DFT results

Within HSE06 ΔSCF on r2SCAN geometries, an O atom (neighbours Ga at 1.83 Å (which has 4 O), Zn at 1.97 Å (5 O), Ga at 2.00 Å (4 O); 2.43 Å from the defect) at interstitial H (charge -1; as H on metal; nearest metals Ga at 1.6 Å, Ga at 2.6 Å, In at 2.7 Å, Zn at 2.9 Å and Ga at 3.0 Å) in non-crystalline InGaZnO₄ (remark: not checked against measurements; a learned potential made the glass; usually not the lowest form at this charge; without the cell's charged background, about 0.2 eV higher per unit of positive charge) is found to have a core-electron binding energy shift ΔCEBE of O 1s from the O mean in the defect-free film of -0.65 eV.